gas-phase dissociative ionization e⁻ + SePhCl → SeCl⁺ + Ph + 2 e⁻ by r2SCAN-D4//ωB97X-D3(BJ) (remark: not checked against measurements) => 0 K thermochemical threshold energy 12.15 eV
bare 4H-SiC(112̄0), O atom (in OH; bonded to H, and to Si of the surface) of reacted H2O (split into OH (on Si) and H (on C)), 0.93 nm⁻² coverage by HSE06 ΔSCF on r2SCAN+rVV10 geometries (remark: not checked against measurements; other products may be lower) => oxygen 1s core-electron binding energy shift (ΔCEBE) from O bonded to 2 H in gaseous H₂O -3.43 eV